Computed values

[r2SCAN] Ca2AgMg (P2_1/m): mean distance from Ca to its 7 nearest neighbours = 3.384 Å